According to r²SCAN, S$_6$Se$_2$Sn$_3$Zr (C2/m) (remark: doubtful: it includes the strain energy of another functional's geometry) has a mixing energy relative to ZrSn$_3$Se$_8$ and ZrSn$_3$S$_8$ in the P$\bar{3}$m1 structure of 7.809 meV per atom.